tetragonal BaF$_{4}$Pd (#131) by r2SCAN meta-GGA -> net spin moment 0.00 μ_B/atom
monoclinic Br$_{3}$H$_{3}$NP (#12) by r²SCAN+D4 -> net spin moment 0.00 μ_B/atom